Q: What does PET-OMat-S (machine-learned potential) give for monoclinic NbSiCSn (Cm, #8)?
A: The enthalpy of formation is 0.40 eV per atom.

Task: estimate the PBE+D3 result for β-Si3N4 (P63/m, #176) (initial structure: P63).
Answer: calculated band-gap energy 4.15 eV
Experimentally, Si3N4 (amorphous) has a band gap of 5.0 eV (298 K).

Task: estimate the rSCAN result for hexagonal NbPBr (P-6m2, #187).
Answer: calculated band-gap energy 0.00 eV

Task: estimate the DFT-PBEsol result for a 2D form of TaMoTe4.
Answer: enthalpy of formation -0.23 eV per atom